Calculated properties

compound & space group & system & functional & remark & result \\
\hline
PtCu & P4/mmm & (110)-oriented surface, film thickness 3.9 Å & LDA & - & density of states within about 0.2 eV of the Fermi level 1.142 states/eV per atom \\
InGaBi2 & P-4m2 & - & PBEsol & doubtful: the k-mesh, or the interpolation on it, may be too coarse & density of states within about 0.2 eV of the Fermi level 0.267 states/eV per atom \\
Mo$_{2}$Nb & P$\bar{3}$m1 & (10$\bar{1}$0)-oriented surface, film thickness 13.1 Å & WC & doubtful: the cells may differ in a second way, such as a distortion that only some of them made, so their differences needn't come from the stated change & density of states within about 0.2 eV of the Fermi level 0.900 states/eV per atom \\
Zr$_{5}$CN$_{4}$ & I4/mmm & (110)-oriented surface, film thickness 6.9 Å & LDA & - & density of states within about 0.2 eV of the Fermi level 0.265 states/eV per atom \\
MoWN & I$\bar{4}$m2 & (100)-oriented surface, film thickness 6.3 Å & PBE & - & density of states within about 0.2 eV of the Fermi level 0.607 states/eV per atom \\
Ta$_{2}$C & R$\bar{3}$m & - & PBEsol & - & density of states within about 0.2 eV of the Fermi level 0.609 states/eV per atom; mean Fermi velocity 3.842 10⁵ m/s \\
Ni$_{2}$ThP$_{2}$ & P4/nmm & (100)-oriented surface, film thickness 6.1 Å & r2SCAN & - & density of states within about 0.2 eV of the Fermi level 0.596 states/eV per atom \\
Sn$_{2}$CuAu & P$\bar{3}$m1 & (10$\bar{1}$0)-oriented surface, film thickness 7.3 Å & PBEsol & - & density of states within about 0.2 eV of the Fermi level 0.580 states/eV per atom \\
Ga$_{2}$Li$_{3}$ & R$\bar{3}$m & (0001)-oriented surface, film thickness 18.4 Å & PBE & - & density of states within about 0.2 eV of the Fermi level 0.353 states/eV per atom \\
rock-salt LaAs & Fm-3m & - & PBE & doubtful & density of states within about 0.2 eV of the Fermi level 0.086 states/eV per atom \\
Nb3CN2 & Immm & (001) surface, 9.5 Å film & LDA & - & density of states within about 0.2 eV of the Fermi level 0.476 states/eV per atom \\
Cr2In & I4/mmm & (101) surface, 8.6 Å film & LDA & - & density of states within about 0.2 eV of the Fermi level 0.760 states/eV per atom \\